{"formula": "Nd2Te3O12", "sg": "C2/c", "xc": "hybrid DFT (HSE06)", "remark": "4f levels left out", "computed smallest valence-to-conduction band separation at the same k-point [eV]": 3.33}